Calculated properties

| crystal | case | functional | remark | entropy of reaction at 298 K and 1 bar [J/(mol K)] | zero-point energy correction to the reaction enthalpy [kJ mol⁻¹] |
|---|---|---|---|---|---|
| the gas-phase ligand exchange Ga(C2H5)3 + Al(CH3)3 → Ga(C2H5)2(CH3) + Al(C2H5)(CH3)2 | - | ωB97X-D3(BJ) | - | 27.7 | 0.6 |
| vapor-phase H2 addition to MoO2Cl2 producing Mo(OH)2Cl2 | - | ωB97X-D3(BJ) | - | -87.1 | 25.1 |
| gas-phase ligand exchange between TiF4 and SiH2Cl2 to form TiHF3 and SiHCl2F | - | ωB97X-D3(BJ) | - | 17.0 | -3.1 |
| gas-phase reaction CoCp(CO)2 + SiCl(OSiH3)3 → CoCl(CO)2 + Si(OSiH3)3(cyclo[CHCHCHCHCH]) | second reactant: a molecular model of a chloride; surface modeled: silica | ωB97X-D3(BJ) | - | 11.2 | -8.3 |
| oxidative addition reaction Ir(Me-amd)(CO)(g) + NH3(g) → IrH(Me-amd)(NH2)(CO)(g) | Me-amd: N,N'-dimethylacetamidinate | ωB97X-D3(BJ) | - | -163.8 | 4.0 |
| gas-phase protolysis Ru(C2H5)Cp(CO)2 + CH3CH(CH3)OH → Ru(CH3CH(CH3)O)Cp(CO)2 + C2H6 | - | ωB97X-D3(BJ) | - | -27.2 | -3.6 |
| gas-phase ligand exchange between PtF6 and AlCl3 to form PtClF5 and AlCl2F | - | ωB97X-D3(BJ) | - | 25.9 | -1.5 |
| gas-phase abstraction from MoO2Cl2 by CH3 to form MoO2Cl and CH3Cl | - | ωB97X-D3(BJ) | - | 22.3 | 15.7 |
| gas-phase ligand exchange between SiCl(CH3)3 and Zn(C2H5)2 to form Si(CH2CH3)(CH3)3 and Zn(C2H5)Cl | - | ωB97X-D3(BJ) | - | -1.3 | 2.7 |
| gas-phase reaction Si(CH3)3(NHSi(CH3)3) + Si(OH)2(OSiH3)2 → Si(CH3)3(OSi(OH)(OSiH3)2) + Si(CH3)3(NH2) | second reactant: a molecular model of a geminal silanol; surface modeled: silica | ωB97X-D3(BJ) | - | 7.2 | 0.1 |
| the gas-phase protolysis MoH2Cp2 + HCl → MoH2CpCl + CpH | - | ωB97X-D3(BJ) | - | 58.0 | 3.8 |
| gas-phase ligand exchange between SiCl(CH3)3 and BH3 to form SiH(CH3)3 and BH2Cl | - | ωB97X-D3(BJ) | - | 15.2 | 3.6 |
| gas-phase reaction Ru(C2H5)Cp(CO)2 + SiCl(OSiH3)3 → RuCpCl(CO)2 + Si(OSiH3)3(CH2CH3) | second reactant: a molecular model of a chloride; surface modeled: silica | ωB97X-D3(BJ) | - | -8.2 | -0.2 |
| vapor-phase SiH4 addition to MoO2F2 producing Mo(SiH3O)(OH)F2 | - | ωB97X-D3(BJ) | - | -97.3 | 11.2 |
| the gas-phase abstraction HfCl4 + SiH3 → HfCl3 + SiH3Cl | - | ωB97X-D3(BJ) | - | 13.0 | 9.0 |
| gas-phase reaction Hf(MeCp)2(CH3)2 + Si(NH2)4 → Hf(NHSi(NH2)3)(MeCp)(CH3)2 + MeCpH | second reactant: a molecular model of an amino group; surface modeled: silicon nitride; MeCpH: 1-methylcyclopentadiene | ωB97X-D3(BJ) | the new group bends back onto the metal, which a surface may not allow | 29.5 | -3.9 |
| vapor-phase Si2H6 addition to OsO4 producing OsO2(SiH3O)2 | - | ωB97X-D3(BJ) | - | -132.9 | 10.8 |
| gas-phase abstraction Cu(acac)2 + H → Cu(CH3C(O)CHC(CH2)O)(acac) + H2 | acac: acetylacetonate | ωB97X-D3(BJ) | - | 27.7 | -8.4 |
| gas-phase ligand exchange Ru(C2H5)Cp(CO)2 + AlH3 → RuH(C2H5)(CO)2 + AlH2Cp | - | ωB97X-D3(BJ) (ωB97X-V for some structures) | - | 46.2 | -0.1 |
| the gas-phase protolysis CuCl + (CH3)3CNH2 → Cu((CH3)3CNH) + HCl | - | ωB97X-D3(BJ) | - | -3.3 | -15.0 |
| gas-phase ligand exchange between NbI5 and BH3 to form NbHI4 and BH2I | - | ωB97X-D3(BJ) | - | 25.2 | 3.3 |
| gas-phase ligand exchange between ScCl3 and SiH2Cl2 to form ScHCl2 and SiHCl3 | - | ωB97X-D3(BJ) | - | 6.4 | -6.9 |
| the gas-phase protolysis Ru(EtCp)(dmpd) + CH3OH → Ru(CH3O)(EtCp) + Hdmpd | Hdmpd: 2,4-dimethyl-1,3-pentadiene, dmpd: 2,4-dimethylpentadienyl | ωB97X-D3(BJ) | - | 67.2 | -5.3 |
| reaction of RuOF4 with HCl to form RuOClF3 and HF in the gas phase | - | ωB97X-D3(BJ) | - | 8.8 | 3.8 |
| gas-phase reaction Hf(CH3O)3Cp + Si(NH2)4 → Hf(CH3O)2(NH2)Cp + Si(NH2)3(OCH3) | second reactant: a molecular model of an amino group; surface modeled: silicon nitride | ωB97X-D3(BJ) | - | 18.8 | -3.0 |
| gas-phase protolysis Pt(MeCp)(CH3)3 + CH3OH → Pt(CH3O)(CH3)3 + MeCpH | MeCpH: 1-methylcyclopentadiene | ωB97X-D3(BJ) | - | 27.6 | -2.5 |
| the gas-phase ligand exchange Ti(N(CH3)2)4 + BH3 → TiH(N(CH3)2)3 + BH2N(CH3)2 | - | ωB97X-D3(BJ) | - | 7.7 | 11.0 |
| gas-phase ligand exchange between MoF6 and SiH2Cl2 to form MoHF5 and SiHCl2F | - | ωB97X-D3(BJ) | - | 26.9 | 3.1 |
| the gas-phase oxidative addition IrCl3 + HCl → IrHCl4 | - | ωB97X-D3(BJ) | - | -149.9 | 6.9 |
| gas-phase protolysis Pt(CH3)2(cod) + HCl → Pt(CH3)(cod)Cl + CH4 | cod: 1,5-cyclooctadiene | ωB97X-D3(BJ) | - | -0.5 | 9.0 |
| the gas-phase abstraction SiHCl3 + CH3 → SiHCl2 + CH3Cl | - | ωB97X-D3(BJ) | - | 21.2 | 13.7 |
| gas-phase reaction Al(CH3CH(CH3)O)(CH3)2 + Si(OH)3(Si(OH)3) → Al(Si(OH)3)(CH3)2 + Si(OH)3(OCH(CH3)2) | second reactant: a molecular model of an oxygen vacancy, which is an Si-Si bond; surface modeled: silica | ωB97X-D3(BJ) | the pair has a much lower bound form, so the molecule may stay on the site instead | 14.0 | -0.7 |